Calculated properties

Crystal  Space group  Theory  Remark  Energy relative to the Cm structure [meV/atom]
3C-carborundum  -  TPSS  -  -626.3
MgZnO2  R-3m  PBEsol  -  -3.95
SiSn  P63/mmc  r2SCAN  doubtful: it includes the strain energy of another functional's geometry  336.2
Cd2SeTe  R3m  PBE  doubtful: it includes the strain energy of another functional's geometry  -0.16
ordered Si$_{0.5}$Ge$_{0.5}$  P6$_{3}$/mmc  PBE  doubtful: it includes the strain energy of another functional's geometry  357.8
rhombohedral cadmium metastannate  -  LDA  doubtful: it includes the strain energy of another functional's geometry  -114.2
TiVO4  I-4m2  LDA  doubtful: it includes the strain energy of another functional's geometry  8.83